Simulation summary

## inverse spinel zinc orthostannate(100) slab (space group P4122, no. 91)
r²SCAN results
surface energy: 1.18 J m-2